First-principles data

| compound | space group | case | functional | result |
|---|---|---|---|---|
| Ba2MnS3 | Pnma | - | r2SCAN+rVV10 | F_vib including zero-point energy at 50 K 29 meV per atom; F_vib including zero-point energy at 100 K 25 meV per atom; F_vib including zero-point energy at 200 K 5 meV per atom; F_vib including zero-point energy at 298 K -27 meV per atom; F_vib including zero-point energy at 600 K -166 meV per atom; F_vib including zero-point energy at 1000 K -409 meV per atom |
| Y3ScO6 | Cmc2_1 | valence-band holes | r2SCAN with spin–orbit coupling | thermopower S with 1e+18 carriers/cm³ at 600 K 743 uV/K; thermopower S with 1e+19 carriers/cm³ at 600 K 544 uV/K; thermopower S with 1e+20 carriers/cm³ at 600 K 346 uV/K; thermopower S with 1e+21 carriers/cm³ at 600 K 155 uV/K |
| NbO2 | P2_1/c | - | r²SCAN | F_vib including zero-point energy at 50 K 68 meV per atom; F_vib including zero-point energy at 100 K 67 meV per atom; F_vib including zero-point energy at 200 K 59 meV per atom; F_vib including zero-point energy at 298 K 45 meV per atom; F_vib including zero-point energy at 600 K -37 meV per atom; F_vib including zero-point energy at 1000 K -200 meV per atom |
| MgZnS2 | Pna2_1 | 600 K | r²SCAN | single-grain lattice thermal conductivity κl (a axis, 100 nm grain) 3.1 W/(m·K); lattice thermal conductivity along the b axis within a single 100 nm grain 3.2 W/(m·K); κL along c in a single 100 nm grain 3.6 W/(m·K) |